First-principles data

Calculations on the (110) surface of Mg2Hf2Ti (I4/mmm) (4.2 Å film) with r2SCAN meta-GGA yield an average nearest-neighbor distance of 2.847 Å, a separation of the film's two opposite outermost atomic planes of 2.049 Å and a shortest interatomic distance of 2.717 Å.

Calculations on V2TiMoO8 (Cmm2) with r2SCAN+D3(BJ)-ATM yield a density of states within about 0.4 eV of the Fermi energy of 0.336 states/eV per atom, a spin polarization near the Fermi level of 94.48 % and a max. atomic spin moment ms of 1.317 μB.

With optPBE-vdW, we obtain for C4 Hf2 Mo1 N4 Ta2 Zr3 (C2/m) (remark: doubtful: it includes the strain energy of another functional's geometry) a formation energy per atom of -1.2 eV per atom.

With r2SCAN meta-GGA, we obtain for the (101) surface of Ca3W2N6 (I4/mmm) (11.4 Å film) an electron affinity (EA) of 3.2 eV.

With vdW-DF2, we obtain for In substituting for Ag (site 1 of 2) in MnAu12Ag3 (P4/mmm) (1 in 6) a density of states within about 0.4 eV of the Fermi energy of 0.319 states/eV per atom, a spin polarization near the Fermi level of -13.81 %, a cell spin magnetic moment of 8.738 μB and a max. atomic spin moment ms of 4.183 μB.

Calculations on Ga1 Ni1 Pt1 Sc1 (11-20) (P-6m2) (10.4-Å-thick slab) with DFT (PBEsol) yield a surface energy σ of 1.7 J/m2.

Calculations on a neutral tantalum vacancy (site 3 of 5) in ordered Ta0.875Nb0.125C (P2/m) (32-atom simulation cell, with respect to the elemental phases) with DFT (PBEsol) yield a formation enthalpy of 4.8 eV.

With r2SCAN+rVV10, we obtain for Ge2 La1 Ni2 Zr1 (11-20) (P-3m1) (4.2-Å-thick slab) a density of states within about 0.2 eV of the Fermi energy of 0.944 states/eV per atom.

With DFT (PBEsol), we obtain for Co1 Ga5 Ir6 (001) (Immm) (19.1-Å-thick slab) a surface energy σ of 1.5 J/m2.

Calculations on a neutral platinum antisite on the rhodium site in Pt1 Rh2 (I4/mmm) (27-atom host supercell) with DFT (PBEsol) yield a density of states within about 0.4 eV of the Fermi energy of 1.511 states/eV per atom.

With PET-OMat-S+D3(BJ) (machine-learned potential), we obtain for Sb substituting for Pt (site 1 of 2) in TiPt3S8 (P-3m1) (1 in 12) a ΔE_sub of 0.8 eV.

With r2SCAN meta-GGA, we obtain for Ag2 Cd1 S2 Se2 Si1 (Fmm2) a theoretical largest eigenvalue gap in the neighborhood of the Fermi level of 0.945 eV and a theoretical HOMO-LUMO gap of 0.945 eV.